Simulation summary

In3Al2As5 in R3m, no. 160, on the lattice of In3Al2P5 by r2SCAN+D3(BJ)-ATM => computed smallest direct gap 1.284 eV
Mo2WRu3Ni6 in C2/m, no. 12 by BLYP (remark: doubtful: it includes the strain energy of another functional's geometry) => energy of mixing from WRuNi2 and MoRuNi2 in the P4/mmm structure -0.607 meV/atom
Al3SbSe2 in Immm, no. 71, at 0.5 GPa by MS0 => volume 21.0 Å³/atom
Ca6Pb2NF in Fm-3m, no. 225 by r²SCAN => volume 23.7 Å³/atom
Mg5CdZn2O8 in P4/mmm, no. 123, at 2.5 GPa by GW (G0W0 from r2SCAN) => computed band gap 2.72 eV
BaMnGa2Ge in P4/mmm, no. 123, +1.2% biaxial strain in the (100) plane by MACE-MPA-0 (machine-learned potential) (remark: without LO-TO splitting) => top optical phonon 254 cm-1
CaMgTl2 in Fm-3m, no. 225 by GGA-PBEsol => bulk modulus 40 GPa
RbMgBiCl6 in P312, no. 149 by r²SCAN (remark: without LO-TO splitting) => top optical phonon 281 cm-1
CsLaTe2O8 in P-3m1, no. 164 by PBE0 => computed smallest direct gap 5.572 eV
Ge3N4 in P31c, +1.2% uniaxial strain along [11-20] by r²SCAN => lattice constant a 8.216 Å, lattice constant c 5.925 Å, density 5.212 g/cm³, mean distance to the nearest neighbour 1.834 Å, shortest distance from Ge to its first shell of neighbours 1.824 Å, longest distance from Ge to its first shell of neighbours 1.853 Å; vs expt.: unstrained Ge3N4 (α, P31c): a = 8.196, c = 5.93 Å, density 5.25 g/cm³
In4GaN4Sb in R3m by GGA-PBEsol => volume 17.4 Å³/atom
ZnWN2 in P63/mmc, no. 194 by SCAN => hole mass (harmonic mean over directions) 0.646 m_e